DFT results

HSE06 hybrid DFT gives a regular O atom (as a self-trapping site) near the interface of amorphous HfO2 on amorphous InGaZn4O7 (3.6 Å from interface 2 in a-HfO₂, coordinated by 3 Hf) (remark: one site in one model; this method missed its lab check) a Fermi level above the amorphous InGaZn₄O₇ VBM at which charge states +1 and 0 have equal formation energy of 1.01 eV, a (+1/0) charge transition level below the CBM of amorphous InGaZn₄O₇ of 1.46 eV, a Fermi level above the amorphous HfO₂ VBM at which charge states +1 and 0 have equal formation energy of 0.92 eV and a (+1/0) charge transition level below the CBM of amorphous HfO₂ of 4.63 eV.